Calculations on the (001) surface of Y5NiS4 (I4/m) with r2SCAN meta-GGA (remark: on (001), next to Ni and Y) yield a dissociative chemisorption energy of NH3 with fragments on neighbouring sites at the r²SCAN level of -2.39 eV.
Calculations on the (102) tetragonal Ga3 La1 Zn4 surface (P4/mmm) with r2SCAN meta-GGA (remark: on (102), N next to La and Zn, H to Ga and La) yield a dissociative chemisorption energy of NH3 with fragments on neighbouring sites at the r²SCAN level of -0.82 eV.